Simulation summary

At the r²SCAN+rVV10 level, Nb4Sb3Se4S4 [P-1] shows a volume per atom of 23.6 Å³ per atom.
According to DFT-r2SCAN, Cs2Zr7Ta2C6Bi4 [P-3] has a rigidity modulus of 29 GPa and a Young's modulus (Y) of 71 GPa.